Calculated properties

[rev-vdW-DF2] α-cristobalite SiO2(101) with 4.9 single silanols per nm², band of the antisymmetric Hf-Cl stretch of Cl bonded to Hf (one mode per cell) at the reacting site before the step O-HfCl3* + tBuOH → O-HfCl2(OtBu)* + HCl (earlier: HfCl4 binds at O-H and loses Cl as HCl), 1.6 nm² cell: average length of the bonds undergoing the stretching vibration = 2.373 Å
[r2SCAN-D4//ωB97X-D3(BJ)] reactant complex of the gas-phase protolysis Cu(hfac)(vtms) + CH3OH → Cu(CH3O)(vtms) + Hhfac, singlet; Hhfac: hexafluoroacetylacetone (enol), hfac: hexafluoroacetylacetonate, vtms: vinyltrimethylsilane, SiC5H12 (remark: not checked against measurements): ΔH_298 with respect to the isolated reactants = -32.7 kJ mol⁻¹
[HSE06 on r2SCAN+rVV10 geometries] Y,V co-doped antipolar orthorhombic Pbca ZrO2 with 9.38% Y and 9.38% V on the cation sites, stress-free, one quasi-random Zr26Y3V3O64 cell (remark: not checked against measurements; the polar phase is strongly distorted): energy above the polar orthorhombic phase (Pca2_1) = 51.4 meV per formula unit
[r2SCAN on r2SCAN+rVV10 geometries] amorphous HfO2 with 6.7 OH groups/nm², C atom (in C7H12HfNO; bonded to 3 H and N; one of 2 alike) of the adsorbed product of the step O-Hf(C5H5)(NMe2)2* + H2O → O-Hf(C5H5)(NMe2)(OH)* + HNMe2 (earlier: HfCp(NMe2)3 binds at O-H and loses NMe2 as HNMe2), coverage 0.84 per nm² (remark: one small patch, and a learned potential made the glass; the product may have lower forms): ground-state Bader charge of C = 0.39 e, net Bader charge of the core-ionized carbon atom, core-hole charge included = -0.73 e, extra electrons in the adsorbate's Bader volumes with the core hole relative to the ground state (overestimate of charge transfer) = 0.13, range (max − min) of C 1s shifts over like atoms in the initial-state approximation = 0.14 eV
[PBEsol + Landauer transport] Ta at the Σ3 (112)[1-10] symmetric tilt grain boundary in fcc Rh, substituting for Rh, 2.83 solute atoms per nm² (remark: the same calculation in r2SCAN missed its lab check on pure metals' clean boundaries; the solute hardly binds there; the solute's site lies off the boundary plane; may not be converged): Δγ_GB (specific resistance change from the clean GB) = 0.127 fΩ m², AR = 0.512 fΩ m², R̄ = 54.1 %, Landauer conductance per unit area = 1.056 ×10¹⁵ S/m²
[ωB97M-V/SMD//B3LYP-D4] the aqueous cleavage of the Hf-N bond of Hf(OH)3-NH2 (a cluster model of the oxidised surface of a nitride of Hf) by HF, 3 further explicit waters, etchant at 1 mol/L, a path on which the metal first binds the new group (remark: this method missed its lab check; the metal has fewer neighbors than in many solids, so may react far more easily than its film; the metal may hold too few waters; ωB97M-V's barriers on metals are below measured ones): gas-phase electronic energy component of the Gibbs free energy of activation at 25 °C = 49.5 kJ mol⁻¹, continuum solvation contribution to ΔG‡ at 25 °C = -8.8 kJ mol⁻¹, zero-point vibrational energy (ZPVE) contribution to the Gibbs energy of activation at 25 °C = 4.8 kJ mol⁻¹, thermal enthalpy component of the free energy barrier at 25 °C = -3.8 kJ mol⁻¹, entropy term (-TΔS) of the free energy barrier at 25 °C = 8.8 kJ mol⁻¹
[harmonic transition-state theory on RPBE//rev-vdW-DF2] *NH3 → *NH2 + *H on CH2CHCH2*-precovered Ir(211), 1.8 CH2CHCH2* nm⁻², 1.09 nm² cell: log10(k_f/s⁻¹) at 200 °C = 4.9, log10(k_f/s⁻¹) at 300 °C = 6.3, log10(k_f/s⁻¹) at 400 °C = 7.3, log10 of the site-normalized backward rate constant in s⁻¹ at unit coverages, 300 °C = 0.2
[transition-state theory on r2SCAN+rVV10] Mn adatom on Mg(0001) (remark: this method missed its lab check on barriers; only a scale, as the barrier is under 3 kT): rate constant k_hop(25 °C) per path, easiest direction = 8.6e+11 s⁻¹, rate constant k_hop(100 °C) per path, easiest direction = 9.7e+11 s⁻¹, rate constant k_hop(250 °C) per path, easiest direction = 1.1e+12 s⁻¹, rate constant k_hop(400 °C) per path, easiest direction = 1.2e+12 s⁻¹